At the DFT-PBEsol level, La4Se3SPo2 in Cm, no. 8 shows an E_f of -1.81 eV atom⁻¹.
According to DFT-r2SCAN, NaCu2VSe4 in P-42m, no. 111 has an E_f of -0.73 eV atom⁻¹.
According to DFT (LDA), KZrSbO5 in C2/c, no. 15 (remark: doubtful: it includes the strain energy of another functional's geometry) has an E_f of -2.49 eV atom⁻¹.
According to DFT-r2SCAN, ordered MgTe0.25S0.75 in Cm, no. 8 has an E_f of -1.47 eV atom⁻¹.